crystal; case; theory; remark; result
Co(CO)3(NO)* dissociation into Co(CO)2(NO)* and CO* on Co(0001); -; harmonic transition-state theory on r2SCAN+rVV10//rev-vdW-DF2; "the same calculation in rev-vdW-DF2 missed its lab check on barriers; a ligand is bound by another atom than usual; its magnetic state may differ from rev-vdW-DF2's; the barrier may be far too high, as the top wasn't joined to the reactant; it probably has a faster way to split; no saddle, as the path falls straight to the products"; log10 of the reverse rate constant in s⁻¹ at 300 °C, per site at unit coverages 9.4
dissociation of adsorbed HCOOH into adsorbed COOH and H on Ru(10-15) at an EtCp precoverage of 1.8 nm⁻²; A = 1.69 nm²; harmonic transition-state theory on RPBE//rev-vdW-DF2; the saddle is mainly another motion than the bond's breaking; log10 of the reverse rate constant in s⁻¹ at 300 °C, per site at unit coverages 5.1
SiHCl3* dissociation into SiCl3* and H* on Si-terminated Mo3Si(110) with 14.8 preadsorbed F atoms per nm²; A = 1.35 nm²; harmonic transition-state theory on r2SCAN+rVV10//rev-vdW-DF2; "the same calculation in rev-vdW-DF2 missed its lab check on clean surfaces' barriers; the surface itself rearranges; the layer rearranges into a higher form than its reference, and a lower one may exist; the layer rearranges into a lower form than its reference; the layer has a lower arrangement that the search missed; counts from the reactant's rearranged layer; the top may be too high, as its layer is in a higher form than the reactant's; may include a further rebuilding of the surface; the barrier may be too low, as DFT didn't follow the whole path"; log10 of the reverse rate constant in s⁻¹ at 300 °C, per site at unit coverages 0.6
the reaction Si2H6* → 2 SiH3* on Co/Si-terminated CoSi(100) precovered with 3.4 CH2CHCH2 per nm²; 1.17 nm² cell; harmonic transition-state theory on optB88-vdW//rev-vdW-DF2; "the same calculation in rev-vdW-DF2 missed its lab check on clean surfaces' barriers; the layer rearranges into a higher form than its reference, and a lower one may exist; only an estimate, as no saddle converged"; "log10 of the reverse rate constant in s⁻¹ at 300 °C, per site at unit coverages 4.5; log10(reaction probability per collision from the gas) at 300 °C, site blocking by the layer ignored -1.1"
the reaction Al(CH3)2F* → Al(CH3)F* + CH3* on Rh(100); -; harmonic transition-state theory on RPBE//rev-vdW-DF2; "no saddle, as the path falls straight to the products; a reactant or product has no intact minimum"; log10 of the reverse rate constant in s⁻¹ at 300 °C, per site at unit coverages 6.1
the reaction CH3CH2OH* → CH2CH2OH* + H* on Mo(110) precovered with 5.3 I per nm²; 1.12 nm² cell; harmonic transition-state theory on optB88-vdW//rev-vdW-DF2; "the same calculation in rev-vdW-DF2 missed its lab check on clean surfaces' barriers; the barrier may be too high, as the path starts above the reactants' lowest state"; "log10 of the reverse rate constant in s⁻¹ at 300 °C, per site at unit coverages 4.0; log10(reaction probability per collision from the gas) at 300 °C, site blocking by the layer ignored -8.0"
Si2H6* dissociation into SiH3SiH2* and H* on Si-terminated CoSi2(111) with 5.4 preadsorbed Co atoms per nm²; A = 1.12 nm²; harmonic transition-state theory on r2SCAN+rVV10//rev-vdW-DF2; "the same calculation in rev-vdW-DF2 missed its lab check on clean surfaces' barriers; may include the slab's own magnetism; no saddle was found on the path; may be too fast, as any rise to the separated fragments isn't counted; a reactant or product has no intact minimum"; log10 of the reverse rate constant in s⁻¹ at 300 °C, per site at unit coverages 5.4
SiH2F* → SiH2* + F* on the Ni/Si-terminated NiSi(010) surface (lattice parameters b < a < c); -; harmonic transition-state theory on r2SCAN+rVV10//rev-vdW-DF2; the same calculation in rev-vdW-DF2 missed its lab check on barriers; log10 of the reverse rate constant in s⁻¹ at 300 °C, per site at unit coverages 3.7